{"formula": "Li₂Mg", "sg": "I4/mmm", "xc": "vdW-DF-C09", "ΔH_f [eV/atom]": -0.04}
{"formula": "NbCoCu", "sg": "Imma", "xc": "DFT-PBEsol", "ΔH_f [eV/atom]": -0.02}
{"formula": "HfS₂Se₂Ti", "sg": "P2/m", "case": "isolated sheet, thickness 1 layer", "xc": "DFT-PBEsol", "remark": "doubtful: it includes the strain energy of another functional's geometry", "ΔH_f [eV/atom]": -1.33}
{"formula": "MoSe₁₀Sn₂Ti₂", "sg": "C2", "xc": "DFT (LDA)", "remark": "doubtful: it includes the strain energy of another functional's geometry", "ΔH_f [eV/atom]": -0.62}
{"formula": "ordered Sn₀.₅Si₀.₅C", "sg": "Imm2", "xc": "DFT-PBEsol", "remark": "doubtful: it includes the strain energy of another functional's geometry", "ΔH_f [eV/atom]": 0.74}
{"formula": "CoIr₂Si₆", "sg": "Immm", "xc": "DFT-PBEsol", "ΔH_f [eV/atom]": -0.56}
{"formula": "HfSeTe", "sg": "P3m1", "xc": "vdW-DF-cx", "remark": "doubtful: it includes the strain energy of another functional's geometry", "ΔH_f [eV/atom]": -1.11}
{"formula": "B₂CHg₃Ru₉", "sg": "P-3m1", "xc": "SevenNet-0 (machine-learned potential)", "remark": "doubtful: it relaxed to a cell whose proportions differ from the given one's by over 8%", "ΔH_f [eV/atom]": 0.37}
{"formula": "2H-tin(IV) sulfide", "sg": "P-3m1", "xc": "DFT (LDA)", "remark": "doubtful: it includes the strain energy of another functional's geometry", "ΔH_f [eV/atom]": -0.51, "lab value": "formation enthalpy -40 kcal/mol (berndtite)"}
{"formula": "Br₆CsPdRb", "sg": "F-43m", "xc": "DFT-PBEsol", "ΔH_f [eV/atom]": -1.17}
{"formula": "GaLi₂Rh", "sg": "F-43m", "xc": "DFT-PBEsol", "ΔH_f [eV/atom]": -0.45}
{"formula": "SnSiO4", "sg": "P21/c", "xc": "DFT-PBE", "ΔH_f [eV/atom]": -2.03}